{"compound": "Ge1 Hf8 Si7", "space_group": "P-1", "method": "r2SCAN, quasi-harmonic to first order", "r2SCAN-calculated average linear thermal expansivity at T = 300 K [ppm/°C]": 7.7, "average linear thermal expansion coefficient from 300 to 1000 K calculated with r2SCAN [ppm/°C]": 8.36, "Grüneisen γ (300 K, r²SCAN)": 1.63, "α_V B_T (300 K, r²SCAN) [MPa/K]": 3.55}